- pair of neutral Ag and Ta atoms in vacuum, lowest electronic state found, relative to the separated-atom limit: scalar-relativistic Hartree-Fock (remark: not checked against measurements) interaction energy at a separation of 0.4 Å 7713.7 eV, interaction energy at a separation of 0.45 Å 5328.5 eV, interaction energy at a separation of 0.5 Å 3757.5 eV, interaction energy at a separation of 0.6 Å 2019.1 eV, interaction energy at a separation of 0.7 Å 1154.3 eV, interaction energy at a separation of 0.8 Å 674.4 eV
- zinc-blende GaAs in F-43m, Br on As's site, charge +2, no free-carrier scattering, 1e20 defects/cm³: r2SCAN + T-matrix and Boltzmann transport (remark: this method missed its lab check on dopants that give free carriers; the defect's scattering is probably a little low) avg. phonon-defect scattering rate (ΔIFC only, f = 0.5 THz) 0.053 ns⁻¹, avg. phonon-defect scattering rate (ΔIFC only, f = 1 THz) 1.1 ns⁻¹, avg. phonon-defect scattering rate (ΔIFC only, f = 1.5 THz) 9.4 ns⁻¹, avg. phonon-defect scattering rate (ΔIFC only, f = 2 THz) 38 ns⁻¹, avg. phonon-defect scattering rate (ΔIFC only, f = 3 THz) 66 ns⁻¹, avg. phonon-defect scattering rate (ΔIFC only, f = 4 THz) 91 ns⁻¹
- reaction Ti(N(CH3)2)4* → Ti(CH3NCH2)(N(CH3)2)3* + H* on Al-terminated γ-TiAl(110): harmonic transition-state theory on RPBE//rev-vdW-DF2 (remark: DFT didn't follow the whole path; the reactant is unbound in this method, so this means little) log10 k_fwd (s⁻¹) at 200 °C -1.0, log10 k_fwd (s⁻¹) at 300 °C 1.5, log10 k_fwd (s⁻¹) at 400 °C 3.2
- AlCu3 in #59, 0.2 at.% Cu excess, a < b: r2SCAN + transition-state theory with r2SCAN vibrations (remark: this method missed its lab check on diffusion in compounds; leaves out a mechanism that could be faster; a lower path may exist) diffusion activation energy Q of Al in the c direction at 300 °C (net atomic transport, not tracer) 2.56 eV, log10 D_Al (cm²/s) at 100 °C, ∥ c, net transport, not tracer -32.6, log10 D_Al (cm²/s) at 300 °C, ∥ c, net transport, not tracer -22.1, log10 D_Al (cm²/s) at 400 °C, ∥ c, net transport, not tracer -18.8, Arrhenius pre-exponential term for net Al transport diffusivity along [001], not tracer diffusivity 2 cm²/s, V_a of D_Al parallel to the c-axis (net-transport diffusivity, not tracer) 0.96 atomic volumes
- the aqueous cleavage of the Si-Si bond of SiH2(SiH3)-SiH3 (a cluster model of silicon) by HF2⁻, 3 further explicit waters, etchant at 1 mol/L, associative path: r2SCAN-D4/SMD//B3LYP-D4 (remark: this method missed its lab check; the change with temperature is unreliable; rough, as its top isn't a saddle) common logarithm of the transition-state theory (TST) rate per bond per second in 1 molar etchant at 80 °C -4.5
- gas-phase reaction VPhCl3 → VCl3 + Ph: ωB97M-V//PBE0-D3(BJ) (remark: not checked against measurements; unsure, as CCSD(T) disagrees) BDE at 298 K 199.4 kJ mol⁻¹, reaction Gibbs free energy at 298 K and 1 bar 149 kJ mol⁻¹, reaction Gibbs free energy at 500 K and 1 bar 113 kJ mol⁻¹, reaction Gibbs free energy at 700 K and 1 bar 78 kJ mol⁻¹
- a vacancy of O at the 180° domain wall on (100) in polar orthorhombic (Pca21) Hf0.5Zr0.5O2, with the tetragonal pattern kept and the polar layers in register, cations ordered in planes that alternate along c, charge +2, defect at (0.25, 0.75, 0.25) of the non-polar parent's cell, 3-fold O site, one defect per 51 Å² of wall: r2SCAN on r2SCAN+rVV10 geometries (remark: not checked against measurements; the defect changes its form as the wall passes; the periodic cell distorts the wall's potential step; uncorrected for its images' field, which can attract the wall) defect energy offset between the two domains, magnitude 0.067 eV
- gas-phase reaction BiEt3 + H2O → BiEt2(OH) + C2H6: ωB97M(2)//PBE0-D3(BJ) (remark: not checked against measurements) reaction enthalpy at 298 K -36.8 kJ mol⁻¹
- wurtzite AlN with Zn on 25% of the cation sites and Hf on 25% of the cation sites, stress-free, one quasi-random Al24Zn12Hf12N48 cell, uniform polarization reversal through the layered hexagonal structure: r2SCAN (remark: the same calculation in r2SCAN+rVV10 missed its lab check; real films switch at far lower fields) intrinsic coercive field from the maximum slope of the switching path, forward 14.7 MV/cm, intrinsic switching field from the maximum slope of the energy path, backward 16.1 MV/cm
- gaseous Cu(OMe)⁻, doublet, anion of: methoxocopper: ωB97X-D3(BJ) ZPE correction 1.070 eV, ω_min (harmonic) 80 cm^-1, max. harmonic vib. freq. 2882 cm^-1
- HfO2 in the antipolar Pbca structure with a cation-site Sn doping level of 6.25%, 0 GPa, Hf30Sn2O64 quasirandom supercell, single configuration: LDA (remark: not checked against measurements) calculated E_g (counting any defect levels) 3.91 eV
- OZn, Ca(Zn) center: DD-RSH-CAM d_NN(Ca–O) at q = +2 2.12 angstrom, off-centre displacement of the Ca atom at charge +2 0.80 angstrom, d_NN(Ca–O) at q = 0 2.16 angstrom, off-centre displacement of the Ca atom at charge 0 0.02 angstrom
- tolbachite (Cl2Cu): optB88-vdW//rev-vdW-DF2 (remark: not checked against measurements; open d shells are described poorly without a U) formation energy per atom -0.71 eV/atom [experimental value: formation enthalpy = -220.1 kJ/mol (298 K)]
- amorphous In-Ga oxide (In:Ga = 1:1), O atom (neighbours Ga at 1.96 Å (which has 5 O), In at 2.10 Å (6 O), In at 2.27 Å (5 O), In at 2.37 Å (4 O); 2.84 Å from the defect) at an O vacancy (charge +1; the missing O was bonded to 2 In and 1 Ga; nearest metals In at 2.0 Å, Ga at 3.1 Å, In at 3.1 Å, Ga at 3.2 Å and Ga at 3.2 Å): LAK on r2SCAN geometries (remark: not checked against measurements; a learned potential made the glass; this form is never the stable one in HSE06) Fermi contact coupling A_iso of ¹⁷O -69.4 MHz, smallest-magnitude ¹⁷O A-tensor principal component -60.2 MHz, ¹⁷O HFC tensor principal value of intermediate magnitude -60.4 MHz, principal value of A(¹⁷O) with the largest magnitude -87.5 MHz
- Dy-doped m-ZrO2 (P21/c), 12.5 cat% Dy, with 3.12% compensating O vacancies, 0 GPa, Zr28Dy4O62 quasirandom supercell, single configuration: LDA (remark: not checked against measurements) tr(ε_∞)/3 5.12
- a parallel bilayer of BN in Ab Ab stacking, under a vertical pressure of 4 GPa, sites lettered from the bottom, anions in capitals: r2SCAN+rVV10 (remark: not checked against measurements) energy (enthalpy) relative to Ab Bc stacking 63.05 meV per unit cell, d_int (distance between the layers' facing atomic planes) 3.293 angstrom